According to r²SCAN, a slab model of the (010) surface of ZnMg₂Si (about 8 Å thick (on the ordered crystal's own axes)) has a work function of 4.09 eV.